DFT results

crystal & symmetry & system & functional & IP [eV] & measured \\
\hline
Ti2GeO6 & C2/c & (010) surface, 12.3 Å film & HSE06 hybrid DFT & 7.62 & - \\
hexagonal MoTe$_{2}$ (molybdenum telluride) & P$\bar{6}$m2 & two-dimensional structure, 2 layers thick & OFR2 & 4.87 & MoTe2 (P63/mmc): ionisation energy 4.9 eV ((0001) face, photoemission) \\
tetragonal In$_{4}$AlPAs$_{4}$ & I$\bar{4}$m2 & (100) surface plane, film 8.4 angstroms in thickness & HSE06 hybrid DFT & 5.43 & - \\
tetragonal NaReO$_{4}$ (sodium rhenium oxide) & I4$_{1}$/a & (101) surface plane, film 9.8 angstroms in thickness & SCAN & 7.45 & - \\